Formula	Case	Theory	Remark	Minimum Mo–Mo bond length [Å]	Mo-Mo bond length (max) [Å]	Shortest Mo–N_ads bond distance [Å]	Maximum Mo–N bond distance to the adsorbate [Å]
clean Mo(110) surface	surface Mo atom (bonded to 10 Mo, and to 2 N of the adsorbate; level with the adsorbate-free surface's top heavy atom; one of 2 alike) beside reacted N2O (split into N2 (on Mo) and O (on Mo)), coverage 0.89 × 10¹⁴ cm⁻²	r²SCAN+rVV10	other products may be lower	2.65	3.22	2.18	2.22